Calculated properties

Tb$_2$FeSi$_2$ [C2/m] by r2SCAN → density 7.30 g/cm³, energy above competing phases 28 meV/atom, states at Fermi level 0.45 per eV per atom
NaInS$_2$ [R-3m] by r2SCAN → density 4.01 g/cm³, energy above competing phases -72 meV/atom, cohesive energy 3.45 eV/atom
zirconium nitride [P6$_3$/mmc] by r2SCAN → density 7.12 g/cm³, energy above competing phases 141 meV/atom, cohesive energy 7.05 eV/atom, states at Fermi level 0.20 per eV per atom; vs experiment: ZrN (Fm-3m): cohesive energy 335 kcal/mol; ZrN (fcc, Fm-3m): density 7.09 g/cm³
PuCoSi2 [P21/m] by r2SCAN → density 9.23 g/cm³, energy above competing phases -30 meV/atom, cohesive energy 4.98 eV/atom, states at Fermi level 0.26 per eV per atom
CdGa4Sb4Se [R3m] by r²SCAN+rVV10 → density 5.59 g/cm³, energy above competing phases 7 meV/atom, cohesive energy 3.04 eV/atom
Ti47AuIn16 [Cm] by r2SCAN → density 6.08 g/cm³, cohesive energy 4.29 eV/atom, states at Fermi level 0.595 per eV per atom
LaNi2Ge2 [I4/mmm] by r2SCAN → density 7.70 g/cm³, energy above competing phases -26 meV/atom, cohesive energy 4.90 eV/atom, states at Fermi level 0.79 per eV per atom
Au$_3$GaAl$_2$ [P2$_1$/m] by r2SCAN → density 11.48 g/cm³, energy above competing phases 7 meV/atom, cohesive energy 3.72 eV/atom, states at Fermi level 0.23 per eV per atom
Ti$_2$Mo$_2$C$_3$ [C2/m] by LDA → density 7.07 g/cm³, energy above competing phases 16 meV/atom, states at Fermi level 0.35 per eV per atom
Ta3Pd2 [I4/mmm] by r2SCAN → density 15.03 g/cm³, energy above competing phases 2 meV/atom, cohesive energy 6.72 eV/atom, states at Fermi level 0.66 per eV per atom
Pd$_3$Pb$_2$Te [Cmcm] by r2SCAN → density 10.86 g/cm³, energy above competing phases 34 meV/atom, cohesive energy 3.71 eV/atom, states at Fermi level 0.44 per eV per atom
Ta$_3$Ni [P4$_2$/n] by r2SCAN → density 15.31 g/cm³, cohesive energy 7.20 eV/atom, states at Fermi level 1.038 per eV per atom
La$_4$As$_2$O [I4/mmm] by r²SCAN+rVV10 → density 6.58 g/cm³, energy above competing phases 164 meV/atom, cohesive energy 5.48 eV/atom, states at Fermi level 0.80 per eV per atom
AgCu$_{16}$Mg$_8$Ge$_7$Te$_{32}$ [I-42m] by r²SCAN+rVV10 → density 5.47 g/cm³, energy above competing phases 49 meV/atom, cohesive energy 3.30 eV/atom, states at Fermi level 0.24 per eV per atom
CuHg2InSe4 [Cm] by r²SCAN+rVV10 → density 7.03 g/cm³, energy above competing phases 32 meV/atom, cohesive energy 2.75 eV/atom
CaRh$_4$Zn$_8$ [I4/mmm], no spin by r2SCAN → density 8.06 g/cm³, cohesive energy 3.17 eV/atom, states at Fermi level 0.322 per eV per atom
NaSbBr4 [P2/c] by r²SCAN+rVV10 → density 3.96 g/cm³, energy above competing phases 50 meV/atom, cohesive energy 2.62 eV/atom
NaCuTe$_2$ [P4/nmm] by r²SCAN+rVV10 → density 5.65 g/cm³, energy above competing phases 35 meV/atom, cohesive energy 3.01 eV/atom, states at Fermi level 0.39 per eV per atom
TmAgS2 [I41md] by HSE06 → density 6.60 g/cm³, energy above competing phases 18 meV/atom
ScTi$_2$N$_2$ [P-3m1] by r²SCAN+rVV10 → density 4.67 g/cm³, energy above competing phases 115 meV/atom, cohesive energy 6.42 eV/atom, states at Fermi level 0.53 per eV per atom
PdAu$_2$Zn [I4/mmm] by r2SCAN → density 14.71 g/cm³, energy above competing phases 51 meV/atom, cohesive energy 3.34 eV/atom, states at Fermi level 0.26 per eV per atom
CsGaS$_2$-mC16 [C2/c] by r2SCAN → density 3.51 g/cm³, energy above competing phases 12 meV/atom, cohesive energy 3.61 eV/atom
NaSr$_2$Si$_3$O$_8$(OH) [P-1] by r2SCAN → density 3.37 g/cm³, energy above competing phases 16 meV/atom, cohesive energy 5.80 eV/atom
Zn$_2$HfO$_4$ [C2/m] by r2SCAN → density 6.96 g/cm³, energy above competing phases 68 meV/atom, cohesive energy 5.45 eV/atom